DFT results

PET-OMat-S+D3(BJ) (machine-learned potential) gives GaAlIn2Te4 in P3m1 a K0 of 27 GPa.
rigid-ion Morse (force field) gives SnZr3O8 in R-3 a K0 of 270 GPa.
PET-OMat-S (machine-learned potential) predicts that NbTaC2 in P4/mmm has a K0 of 301 GPa.
DFT-r2SCAN predicts that AlLu3O6 in R-3 has a K0 of 177 GPa.
PET-MAD-S 1.6 (machine-learned potential) predicts that Zn4MgCd3S5Se3 in Cm has a K0 of 61 GPa.
PET-OMAD-S (machine-learned potential) predicts that Si has a K0 of 88 GPa. When it is measured, the bulk modulus is 100 GPa (cubic).
DFT-PBE gives CsCl-type TiFe a K0 of 197 GPa.
DFT-PBE gives CuAg3SO in R3m a K0 of 58 GPa.
PET-OMat-S (machine-learned potential) gives GaAl5As5P in Cm a K0 of 75 GPa.
PET-MAD-S 1.6+D3(BJ) (machine-learned potential) gives Rb5KF6 in C2/m a K0 of 34 GPa.
DFT-PBEsol gives RuWN in P4/nmm a K0 of 357 GPa.
MACE-MPA-0 (machine-learned potential) predicts that InAl3As3Sb in Cm has a K0 of 62 GPa.
r²SCAN+D3(BJ) gives cubic perovskite SnBaO3 a K0 of 168 GPa. In the lab, it shows a bulk modulus of 146 GPa (cubic, ceramic).
SevenNet-l3i5 (machine-learned potential) gives MgZnScAl3O8 in R3m a K0 of 174 GPa.
PET-OMat-S+D3(BJ) (machine-learned potential) gives ZnMgCl4 in C2/m a K0 of 24 GPa.
DFT-PBEsol gives InSc2YN4 in C2/m a K0 of 190 GPa.